First-principles data

LiErHg<sub>2</sub>(331) slab [Fm-3m] | DFT (r2SCAN) | surface energy 0.96 J/m2
barium manganese arsenide(001) slab [I4/mmm] | DFT (r2SCAN) (remark: may be polar) | surface energy 1.25 J/m2
Ga<sub>6</sub>ON<sub>5</sub>(10-11) slab [P3m1] | DFT (r2SCAN) | surface energy 1.69 J/m2
Ba2CaWO6 [I4/m], (001) surface | r2SCAN+U | surface energy 1.09 J/m2
Fe<sub>2</sub>IrAg<sub>4</sub>Au<sub>5</sub>(103) slab [P4/mmm] | DFT (r2SCAN) | surface energy 1.35 J/m2
CaSc3O5 [Cmcm], (131) surface | DFT (r2SCAN) | surface energy 1.20 J/m2
Hg<sub>2</sub>VO<sub>3</sub>(010) slab [P-1] | DFT (r2SCAN) (remark: perhaps lowered by a distortion) | surface energy 0.30 J/m2
ordered Cs<sub>2</sub>Te<sub>1.5</sub>S<sub>1.5</sub>(01-1) slab [P1] | DFT (r2SCAN) | surface energy 0.17 J/m2
Ca2TcC2 [Pnma], (101) surface | DFT-PBEsol | surface energy 1.11 J/m2
MgCoCrS4 [Imma], (013) surface | DFT (r2SCAN) | surface energy 0.83 J/m2
Sc<sub>2</sub>TiO<sub>5</sub>(100) slab [Cmc2<sub>1</sub>] | DFT (r2SCAN) | surface energy 0.99 J/m2
ordered Ge<sub>0.5</sub>Si<sub>0.5</sub>Se<sub>2</sub>(112) slab [I-4] | r2SCAN+rVV10 | surface energy 0.63 J/m2
AuMo3Te3 [P63/m], (10-10) surface | r2SCAN+rVV10 | surface energy 0.25 J/m2
BaZn<sub>5</sub>(11-21) slab [P6/mmm] | DFT (r2SCAN) | surface energy 0.70 J/m2
elemental silicon(111) slab | DFT (r2SCAN) | surface energy 1.77 J/m2 [observed: surface energy 1.24 J/m² (single crystal, (111) face, cleavage)]
carborundum(20-21) slab [P6<sub>3</sub>/mmc] | DFT (r2SCAN) (remark: may be polar) | surface energy 2.54 J/m2 [observed: SiC (hexagonal, P63mc): mean surface energy 3 J/m²]
BaW<sub>6</sub>Br<sub>3</sub>Cl<sub>11</sub>(10-12) slab [P31c] | DFT (r2SCAN) | surface energy 0.16 J/m2
CsBaSb [P63/mmc], (0001) surface | DFT (r2SCAN) | surface energy 0.23 J/m2
Zr<sub>6</sub>ON<sub>2</sub>(011) slab [Pnnm] | DFT (r2SCAN) | surface energy 1.93 J/m2
Co<sub>4</sub>Rh<sub>2</sub>O<sub>9</sub>(01-12) slab [P-3c1], no spin | DFT (r2SCAN) | surface energy 1.69 J/m2
lanthanum oxytelluride(001) slab [I4/mmm] | r2SCAN+rVV10 (remark: may be polar) | surface energy 1.78 J/m2
Ba<sub>2</sub>ScIrO<sub>6</sub>(100) slab [Fm-3m] | DFT (r2SCAN) | surface energy 1.27 J/m2
hafnium germanate(131) slab [Cmmm] | DFT (r2SCAN) | surface energy 1.09 J/m2
cubic perovskite barium metastannate(210) slab | DFT (r2SCAN) | surface energy 1.41 J/m2